Simulation summary

V2Sb (I4/mmm) / vdW-DF-C09 / ΔH_f: -0.01 eV/atom
B4BiAsSb2 (Amm2), (001) in-plane biaxial strain of +1.6% / GW (G0W0 from HSE06) / photon energy at which the absorption coefficient reaches 10 μm⁻¹: 2.991 eV / R(589 nm): 31.90 % / n(589 nm): 3.594 / extinction coefficient k at 589 nm: 0.069 / n(193 nm): 2.198 / extinction coefficient k at 193 nm: 3.181
ZrSnS2Te2 (P-3m1) / HSE06+D3(BJ) (remark: doubtful: it includes the strain energy of another functional's geometry) / ΔH_f: -0.78 eV/atom
PdS (P6_3/mmc), (0001) in-plane biaxial strain of +2% / DFT-PBEsol / lowest Γ-point phonon frequency excluding acoustic modes (imaginary reported as negative): 72.14 cm^-1